| crystal | symmetry | system | functional | result |
|---|---|---|---|---|
| CsK3Cl4 | Pm-3m | neutral Cl vacancy (next to 6 K), 32-atom cell | HSE06@PBE | calculated largest gap near E_F 4.460 eV; calculated energy gap between occupied and unoccupied states 0.515 eV; total spin moment per cell 1 μ_B; largest atomic spin magnetic moment 0.005 μ_B |
| TaS2 | - | Bi substituting for Ta in a sheet, 1 in 12 | DFT-PBEsol | E_vac − E_F 5.2 eV |